r²SCAN gives Ti4C3N (Cmmm) an electron-phonon coupling constant λ of 0.352 and an electrons' mean free path at 300 K of 10.48 nm. r²SCAN predicts that Ta3Mo5 (Im-3m) (fixed V3Mo5 cell) has an electron-phonon coupling constant λ of 0.231 and an electrons' mean free path at 300 K of 22.43 nm. r²SCAN predicts that TaNi3Al2 (P4/mmm) (remark: doubtful) has an electron-phonon coupling constant λ of 0.533. r²SCAN gives Ta2Al (Fmmm) (fixed Mo2Al cell) an electron-phonon coupling constant λ of 0.607 and an electrons' mean free path at 300 K of 5.046 nm. r²SCAN gives Mg2ZnSi (Amm2) an electron-phonon coupling constant λ of 0.323 and an electrons' mean free path at 300 K of 16.03 nm. r²SCAN predicts that TiRuCu4 (F-43m) has an electron-phonon coupling constant λ of 0.435 and an electrons' mean free path at 300 K of 2.429 nm. r²SCAN predicts that ZrRuNiZn (F-43m) has an electron-phonon coupling constant λ of 0.110 and an electrons' mean free path at 300 K of 18.54 nm. r²SCAN predicts that TaWRu4Rh2 (C2/m) has an electron-phonon coupling constant λ of 0.533 and an electrons' mean free path at 300 K of 6.066 nm. r²SCAN gives MgScZr2 (Pmm2) an electron-phonon coupling constant λ of 0.368 and an electrons' mean free path at 300 K of 3.886 nm. r²SCAN predicts that ZrMoN (P4/nmm) (-0.5% uniaxial strain along [110]) has an electron-phonon coupling constant λ of 0.478 and an electrons' mean free path at 300 K of 7.287 nm. PBEsol predicts that NbSiAs (P4/nmm) (-2% biaxial strain in the (110) plane) has an electron-phonon coupling constant λ of 0.192 and an electrons' mean free path at 300 K of 13.13 nm. PBEsol predicts that Cu3Au-type PtCu3 has an electron-phonon coupling constant λ of 0.128 and an electrons' mean free path at 300 K of 28.64 nm. PBEsol gives TiMo3 (Fm-3m) an electron-phonon coupling constant λ of 0.343 and an electrons' mean free path at 300 K of 9.772 nm. r²SCAN gives Ti2AlN (P63/mmc) (+2.25% shear strain between [0001] and [11-20]) an electron-phonon coupling constant λ of 0.284 and an electrons' mean free path at 300 K of 8.008 nm. r²SCAN predicts that TiTaNbAl9 (Fmm2) has an electron-phonon coupling constant λ of 0.148 and an electrons' mean free path at 300 K of 15.64 nm. r²SCAN gives HfRuCoZn (F-43m) an electron-phonon coupling constant λ of 0.446 and an electrons' mean free path at 300 K of 4.326 nm.